Within r2SCAN+rVV10, one K atom on a perfect, vacancy-free 1T-PtS2 ML sheet (freestanding) (as adsorbed, periodic sheet model with 48 atoms) (remark: the spin state depends on the k-mesh) is found to have an ε_HOMO relative to E_vac on the atom's side of -3.53 eV and an absolute LUMO level on the vacuum scale, atom side of -3.22 eV.

Mn/1H-WSe2 free-standing monolayer with a four-Se vacancy cluster made of two adjacent empty columns (one Mn atom) (as adsorbed, periodic sheet model with 77 atoms) was studied in HSE06+rVV10 on r2SCAN+rVV10 geometries, where its ε_HOMO relative to E_vac on the atom's side equals -5.18 eV and its absolute LUMO level on the vacuum scale, atom side equals -4.19 eV.

Within r2SCAN+rVV10, free-standing monolayer h-BN with a four-atom hole (one N and its three neighbours) whose 6 rim atoms each carry one H, plus one adsorbed Pt atom (as adsorbed, periodic sheet model with 74 atoms) is found to have an ε_HOMO relative to E_vac on the atom's side of -5.42 eV and an absolute LUMO level on the vacuum scale, atom side of -3.21 eV.

lone rhodium adatom on suspended monolayer 1H-MoSe2 with one Mo vacancy and its entire first Se coordination shell of six atoms also vacant (as adsorbed, periodic sheet model with 74 atoms) was studied in HSE06+rVV10 on r2SCAN+rVV10 geometries, where its ε_HOMO relative to E_vac on the atom's side equals -5.52 eV and its absolute LUMO level on the vacuum scale, atom side equals -4.76 eV.